Calculated properties

InGaAl₄As₆ [Cm], V_As× (site 1 of 6), 36-atom supercell by hybrid DFT (HSE06) → theoretical widest gap near the Fermi level 0.711 eV, theoretical gap between filled and empty levels 0.514 eV, net spin moment of the cell 1 μB, largest spin moment on one atom 0.190 μB
HfTiMoNi [F4̄3m], V_Mo×, 32-atom supercell by hybrid DFT (HSE06) → density of states within about 0.4 eV of the Fermi level 0.497 states/eV per atom
(0001) Nb₃Se₄ surface [P6₃/m], 3.4 Å slab by MS0 → density of states within about 0.2 eV of the Fermi level 0.791 states/eV per atom
Ag₃Cu₂Al₃ [P3m1], Al_Cu× (next to 3 Al and 9 Cu), 32-atom supercell by DFT-PBEsol → density of states within about 0.4 eV of the Fermi level 0.319 states/eV per atom
W₄SiSe₇ [C2/m], middle pair by rVV10 → theoretical widest gap near the Fermi level 0.376 eV, theoretical gap between filled and empty levels 0.000 eV
NbOBr₂ [P1̄], 2D sheet, 2 layers thick by r²SCAN+D3(BJ) → ionization energy 5.94 eV
(110) Pd₃Ni₇ surface [C2/m], 10.4 Å slab by DFT-PBEsol → density of states within about 0.2 eV of the Fermi level 1.637 states/eV per atom, spin polarisation near the Fermi level -78.64 %, largest spin moment on one atom 0.834 μB
Sr3P2 [P-3m1], (10-10) surface, 4.4 Å film by DFT-PBEsol → mean distance to the nearest neighbour 2.935 Å, distance between the film's outermost nuclei 3.315 Å, shortest distance between two atoms 2.914 Å
CaNi2In2 [C2/m] by r²SCAN+rVV10 → volume 19.7 Å³/atom
hexagonal perovskite Ba₅Ta₄O₁₅, Na_Ba (site 1 of 3), 1 of 5 replaced by DFT (r2SCAN) → largest spin moment on one atom 0.084 μB
TaCrGe, thin (101̄0)-oriented layer, around 12 Å in thickness, indices relative to the ordered structure's axes, outermost Ta exchanged for Nb by HISS → density of states within about 0.2 eV of the Fermi level 0.214 states/eV per atom, spin polarisation near the Fermi level -6.34 %, largest spin moment on one atom 3.194 μB
(010) BaIr₂Sn₂ surface [Fddd], 11.5 Å slab by r²SCAN+D3(BJ) → surface energy 1.23 J/m2